Simulation summary

Within r2SCAN meta-GGA, P2SbSc4 (Cmcm) is found to have a DOS at E_F with SOC of 0.61 per eV per atom.

Sr8As5Te (I-4) was studied in r2SCAN+rVV10, where its DOS at E_F with SOC equals 0.51 per eV per atom.